Simulation summary

When the 197Au nuclear gamma resonance (NGR) spectrum of AuNTiZr (Cmcm, orthorhombic) is calculated with r2SCAN meta-GGA, the QS(Au) is 3.13 mm/s, the Vzz at the Au nucleus is 29.2 ×10²¹ V/m² and the gold electric field gradient (EFG) asymmetry parameter is 0.26. We ran r2SCAN+rVV10 on the 193Ir Mössbauer spectrum of Bi3IrS6 (P21/m) and found that its QS(Ir) is -1.98 mm/s, its Vzz at the Ir nucleus is -12.2 ×10²¹ V/m² and its iridium electric field gradient (EFG) asymmetry parameter is 0.59. When the 197Au nuclear gamma resonance (NGR) spectrum of AuGaTe (P2₁/c, monoclinic) is calculated with r2SCAN+rVV10, the QS(Au) is 3.64 mm/s, the Vzz at the Au nucleus is 33.4 ×10²¹ V/m² and the gold electric field gradient (EFG) asymmetry parameter is 0.42. When the 197Au nuclear gamma resonance (NGR) spectrum of AuPd₈Sr₃ (R-3m, rhombohedral) is calculated with r2SCAN meta-GGA, the QS(Au) is -3.60 mm/s, the Vzz at the Au nucleus is -33.9 ×10²¹ V/m² and the gold electric field gradient (EFG) asymmetry parameter is 0.00.